DFT-r2SCAN gives a (213) slab of CuFeLiS4Sn (space group I-4) (remark: may be polar) a surface energy γ of 0.50 J/m^2.
r2SCAN+rVV10 predicts that MgCdSb2 (space group P212121) has a volume of 28.6 Å3/atom.
DFT-r2SCAN predicts that AsNaSi3 (space group R3m) has a crystallographic density D_x of 2.78 g/cc, an E_compound − E_competing phases of 104 meV atom⁻¹ and a cohesive energy of 3.73 eV per atom.
DFT-r2SCAN gives BaLi2Te2 (space group Pnma) a crystallographic density D_x of 4.58 g/cc, an E_compound − E_competing phases of 25 meV atom⁻¹ and a cohesive energy of 3.49 eV per atom.
DFT-r2SCAN predicts that CaAl2S3 (space group C2/m) has a bulk modulus K of 45 GPa.
r2SCAN+rVV10 gives CuGaSb2 (space group Pca2_1) a net magnetic moment μ of 0.00 Bohr magnetons per atom.
DFT-r2SCAN predicts that C5Ti2V3 (space group C2/m) has a ΔH_f of -0.72 eV per atom.
strained cells' stresses (r2SCAN+rVV10) predicts that delafossite AgAlO2 (space group R-3m) (temperature: 300, carriers: electrons, doping: 19) has a longitudinal elastic modulus (AMSET input) of 265 GPa.